First-principles data

Task: estimate the PBE+D3(BJ) result for HfZrTaSe6 (Cm).
Answer: average layer-to-layer distance 6.073 Å

Task: estimate the r²SCAN+D3(BJ) result for monoclinic WMoS₂Se₂ (#6).
Answer: average layer-to-layer distance 6.330 Å

Q: What does rev-vdW-DF2 give for monoclinic CoPAs₂Cl₂ (#5)?
A: The average layer-to-layer distance is 6.193 Å.

Task: estimate the PBE+D3(BJ) result for monoclinic ordered ZrSe₁.₅S₀.₅ (#8).
Answer: average layer-to-layer distance 5.962 Å

Task: estimate the PBE+D3(BJ) result for monoclinic In₂SSe₂ (#8).
Answer: average layer-to-layer distance 9.305 Å

Task: estimate the PBE+D3(BJ) result for monoclinic ordered InTe₀.₅Se₀.₅ (#8).
Answer: average layer-to-layer distance 8.555 Å

Q: What does PBE+D3(BJ) give for monoclinic HfTaPtSe₆ (#8)?
A: The average layer-to-layer distance is 5.985 Å.

Q: What does PBE+D3(BJ) give for CuTe2Cl (P21/c)?
A: The average layer-to-layer distance is 5.287 Å.

Q: What does rev-vdW-DF2 give for monoclinic MoSeTe (#12)?
A: The average layer-to-layer distance is 6.867 Å.

Q: What does r²SCAN+D3(BJ) give for monoclinic ordered GaSe₀.₇₅S₀.₂₅ (#8)?
A: The average layer-to-layer distance is 7.958 Å.

Q: What does rev-vdW-DF2 give for monoclinic Pb₄SSe₂Te (#8)?
A: The average layer-to-layer distance is 6.052 Å.

Task: estimate the PBE+D3(BJ) result for monoclinic W₂HfMoS₄Se₄ (#6).
Answer: average layer-to-layer distance 6.111 Å